{"formula": "WAl2Cu", "sg": "P4/mmm", "xc": "PET-OMat-S (machine-learned potential)", "formation energy from the elements [eV per atom]": -0.03}
{"formula": "SSe3TiZr", "sg": "P3m1", "xc": "SCAN", "remark": "doubtful: it includes the strain energy of another functional's geometry", "formation energy from the elements [eV per atom]": -1.28}
{"formula": "V6IrNi", "sg": "Pm-3", "xc": "LDA", "formation energy from the elements [eV per atom]": -0.33}
{"formula": "MgGa4O7", "sg": "C2/c", "xc": "PBEsol+D3(BJ)", "remark": "doubtful: it includes the strain energy of another functional's geometry", "formation energy from the elements [eV per atom]": -2.12}
{"formula": "Ru2Si3", "sg": "I4/mmm", "xc": "r2SCAN", "formation energy from the elements [eV per atom]": -0.36}
{"formula": "Sc3TaO7", "sg": "C2221", "xc": "r2SCAN", "formation energy from the elements [eV per atom]": -3.57}
{"formula": "AgIn2NaS2Te2", "sg": "C2", "xc": "HSE06", "formation energy from the elements [eV per atom]": -0.65}
{"formula": "NO2SrV", "sg": "Ima2", "xc": "HSE06", "formation energy from the elements [eV per atom]": -2.15}
{"formula": "AsHfNbP", "sg": "P6_3mc", "xc": "PBEsol", "formation energy from the elements [eV per atom]": -1.01}
{"formula": "Ag2YInI6 (silver yttrium indium iodide)", "sg": "R3", "xc": "PET-OMat-S (machine-learned potential)", "formation energy from the elements [eV per atom]": -0.84}
{"formula": "CdHgZn2S4", "sg": "R3m", "xc": "PBEsol", "formation energy from the elements [eV per atom]": -0.59}
{"formula": "GeHg2P4Sn", "sg": "I-4", "xc": "PBEsol", "formation energy from the elements [eV per atom]": 0.00}
{"formula": "ZrTi3N2 (zirconium titanium nitride)", "sg": "Amm2", "xc": "HSE06", "formation energy from the elements [eV per atom]": -1.36}
{"formula": "Ta2IrCo3 intermetallic", "sg": "R-3m", "xc": "HSE06", "remark": "doubtful: the cells may be in different spin or electronic states, so their differences needn't come from the stated change", "formation energy from the elements [eV per atom]": -0.31}
{"formula": "In4Sb3As", "sg": "P3m1", "xc": "PBEsol", "formation energy from the elements [eV per atom]": -0.08}
{"formula": "Mg2Lu3In", "sg": "P-3m1", "xc": "MACE-MPA-0 (machine-learned potential)", "formation energy from the elements [eV per atom]": -0.21}
{"formula": "GeOSc2", "sg": "P6_3/mmc", "xc": "LDA", "formation energy from the elements [eV per atom]": -2.08}
{"formula": "BaAu2Ga intermetallic", "sg": "R-3m", "xc": "LDA", "formation energy from the elements [eV per atom]": -0.57}
{"formula": "CaLaPt4 intermetallic", "sg": "F-43m", "xc": "WC", "remark": "doubtful: it includes the strain energy of another functional's geometry", "formation energy from the elements [eV per atom]": -1.02}
{"formula": "Co3NiCu2Sn2 intermetallic", "sg": "Fmmm", "xc": "rVV10", "remark": "doubtful: it includes the strain energy of another functional's geometry", "formation energy from the elements [eV per atom]": 0.12}
{"formula": "CaAs3 (calcium arsenide)", "sg": "C2/m", "xc": "r2SCAN+rVV10+SOC", "remark": "doubtful: it includes the strain energy of another functional's geometry", "formation energy from the elements [eV per atom]": -0.69}
{"formula": "CaPb4S5", "sg": "Immm", "xc": "HSE06", "formation energy from the elements [eV per atom]": -0.91}
{"formula": "Au2GeS2Se2Sr", "sg": "C2", "xc": "HSE06", "remark": "doubtful: it relaxed to a cell whose proportions differ from the given one's by over 8%", "formation energy from the elements [eV per atom]": -0.76}
{"formula": "C2SiV", "sg": "R3m", "xc": "r2SCAN", "formation energy from the elements [eV per atom]": -0.04}
{"formula": "CrCo5", "sg": "P4/mmm", "xc": "r2SCAN", "formation energy from the elements [eV per atom]": 0.11}
{"formula": "HgSe3TeZn3", "sg": "Pm", "xc": "AM05", "formation energy from the elements [eV per atom]": -0.48}
{"formula": "O6PbSSr", "sg": "P312", "xc": "PBEsol", "formation energy from the elements [eV per atom]": -1.45}
{"formula": "TaNbMo2 intermetallic", "sg": "C2/m", "xc": "PBEsol", "formation energy from the elements [eV per atom]": -0.09}
{"formula": "HfAg2In intermetallic", "sg": "Fm-3m", "xc": "r2SCAN", "formation energy from the elements [eV per atom]": -0.05}
{"formula": "Fr3SeTe", "sg": "P-6", "xc": "PBEsol", "formation energy from the elements [eV per atom]": -0.93}
{"formula": "W2AlNi", "sg": "Pmm2", "xc": "optB86b-vdW", "formation energy from the elements [eV per atom]": 0.09}
{"formula": "AlCLuO", "sg": "P6_3mc", "xc": "r2SCAN", "formation energy from the elements [eV per atom]": -1.92}